Q: What does r²SCAN give for TiCo4Ge6 in No. 121?
A: The electronic DOS in a window of about ±0.4 eV centered on the Fermi energy is 0.528 states/eV per atom.

Task: estimate the optB88-vdW result for Se substituting for B in NiB in Cmcm (1 in 12).
Answer: electronic DOS in a window of about ±0.4 eV centered on the Fermi energy 0.414 states/eV per atom

Task: estimate the rev-vdW-DF2 result for a sheet of SbSe in C2/m (2 layers).
Answer: electronic DOS in a window of about ±0.2 eV centered on the Fermi energy 0.086 states/eV per atom

Q: What does r²SCAN give for a Ta-on-Ti substitution (site 2 of 2) in Sr2Ti3O8 in No. 12 (substituted fraction x = 1/6)?
A: The substitution energy E_sub is 1.1 eV.

Task: estimate the HSE result for ordered Cs0.75Rb0.25Br in No. 229.
Answer: calculated widest band gap in the vicinity of the Fermi level 5.305 eV and calculated energy of the lowest unoccupied state relative to the highest occupied state 5.305 eV

Task: estimate the GGA-PBEsol result for a neutral vacant C site in TaAl2C2 in No. 194 (supercell size: 40 atoms) (remark: doubtful: the average over energy may be far from the value at the Fermi level itself, and can even change the other way).
Answer: electronic DOS in a window of about ±0.4 eV centered on the Fermi energy 0.250 states/eV per atom

Q: What does LDA give for a neutral S-on-Pt antisite (site 2 of 2) in HfSnPt2S8 in No. 1 (24-atom supercell, referenced to the pure elements) (remark: doubtful: it includes the strain energy of another functional's geometry)?
A: The ΔEf is 2.2 eV.

Task: estimate the GGA-PBEsol result for the AgSnMnTe3(100) surface in No. 11 (15.1 Å thick).
Answer: calculated band-gap energy 0.0 eV